BaTi2O5 (space group Pnma) / r2SCAN / compression modulus: 108 GPa
K2MnBr5 (space group Cmcm) / r²SCAN+rVV10 / crystal density: 3.45 g/cc / ΔE vs. competing phases: 29 meV atom⁻¹ / cohesive energy of the solid: 3.05 eV per atom